DFT results

| formula | case | theory | Seebeck coefficient at 600 K and an electron concentration of 10²¹ cm⁻³ with a scattering rate proportional to the density of states [uV/K] | Seebeck coefficient at 600 K and a hole concentration of 10²¹ cm⁻³ with a scattering rate proportional to the density of states [uV/K] |
|---|---|---|---|---|
| chalcopyrite CuBS2 | temperature: 600, bands: hse06, doping: 21 | Boltzmann transport with scattering in proportion to the density of states (r²SCAN's bands fitted to HSE06's, with spin-orbit coupling) | -23 | 36 |
| zinc-blende Ge0.5Si0.5 | - | Boltzmann transport with scattering in proportion to the density of states (r²SCAN's bands fitted to HSE06's, with spin-orbit coupling) | -38 | 35 |